Computed values

DFT-PBEsol run on Ti3Sb (I4/mcm) finished: energy of formation = -0.38 eV per atom
DFT-r2SCAN run on Pb8S3SeTe4 (R-3m), Li-on-Pb substitution (Li_Pb) (next to 2 S, 1 Se and 3 Te), 1 in 16 finished: lattice constant a = 8.788 Å, lattice constant c = 21.70 Å, mean distance from the doped site to its 6 nearest neighbours = 3.046 Å, change in volume per atom = -2.120 %
r2SCAN+SOC run on Ti5Mo (P-1) finished: volume = 16.8 Å³ per atom
r2SCAN+SOC run on BaSr15 (P4/mmm), neutral Sr vacancy (site 1 of 7), 32-atom cell, Sr-rich (remark: doubtful: it includes the strain energy of another functional's geometry) finished: defect formation energy = 1.17 eV
DFT-r2SCAN run on TaZn2Ga4 (I4/mmm) finished: density of states within about 0.4 eV of the Fermi level = 0.340 states/eV per atom
DFT-PBEsol run on Ni (R-3m), neutral Ni interstitial, 27-atom cell (remark: doubtful: it relaxed to a cell whose proportions differ from the given one's by over 8%) finished: density of states within about 0.4 eV of the Fermi level = 1.553 states/eV per atom, spin polarisation near the Fermi level = -62.63 %, net spin moment of the cell = 16.99 μB, largest spin moment on one atom = 0.699 μB
DFT-HSE06 run on MnGa3 (P42/mnm), (100) surface, 6.2 Å film (remark: doubtful) finished: work function = 4.13 eV
DFT-r2SCAN run on YZrCu4Si4 (P4/mmm) finished: density of states within about 0.4 eV of the Fermi level = 0.207 states/eV per atom, shear modulus (Hill average) = 80.59 GPa, Young's modulus (Hill average) = 202.5 GPa, elastic constant C11 = 235.1 GPa, elastic constant C12 = 65.39 GPa, elastic constant C13 = 103.5 GPa
DFT-HSE06 run on HfSn4SSe9, As substituting for Se (site 2 of 9) in a sheet, 1 in 18 (remark: doubtful: the k-mesh, or the interpolation on it, may be too coarse) finished: work function = 6.06 eV
DFT-PBEsol run on B2 PdCu finished: density of states within about 0.4 eV of the Fermi level = 1.157 states/eV per atom
SevenNet-l3i5 (machine-learned potential) run on MgBeSe2 (P3m1), (11-20) surface, 5.8 Å film finished: surface energy = 0.30 J/m²
PET-MAD-S 1.6 (machine-learned potential) run on Pb6SnTe7 (R-3), Cl substituting for Te (next to 5 Pb and 1 Sn), 1 in 14 finished: substitution energy = -0.67 eV
rev-vdW-DF2 run on Nb2Se (P4/nmm), sheet, 1 layer finished: energy of formation = -0.48 eV per atom
DFT-PBEsol run on NiAl2 (C2/m), (100) surface, 19.3 Å film finished: surface energy = 1.21 J/m²
PET-OMAD-S (machine-learned potential) run on Sc2LiAlGa (Pmc21) finished: shear modulus (Hill average) = 33.08 GPa, Young's modulus (Hill average) = 83.65 GPa, highest zone-centre vibration of the computed cell = 413.3 cm⁻¹, energy of mixing from Sc2LiGa2 and Sc2LiAl2 in the P4/mbm structure = -1.141 meV/atom, Poisson's ratio (Hill average) = 0.265, longitudinal speed of sound in a polycrystal = 5.565 km/s
DFT-r2SCAN run on Ba2AuP (R-3m), (11-20) surface, 4.6 Å film finished: electron affinity = 1.88 eV